Computed values

Compound & Case & Theory & Scissile Cu–N bond distance [Å] & Bond order (Mayer) of the Cu–N bond broken on going from reactants to products & Scissile Si–H bond distance [Å] & Bond order (Mayer) of the Si–H bond broken on going from reactants to products & Cu-H internuclear distance for the bond formed in going from reactants to products [Å] & Cu-H Mayer bond order (bond formed by the reaction) \\
\hline
the product complex of the gas-phase ligand exchange Cu(iPr-amd) + SiH2Cl2 → CuH + SiHCl2N(C(CH3)(NCH(CH3)2))(CH(CH3)2) & singlet; iPr-amd: N,N'-diisopropylacetamidinate & ωB97X-D3(BJ) & 1.97 & 0.40 & 3.79 & 0.00 & 1.51 & 0.98 \\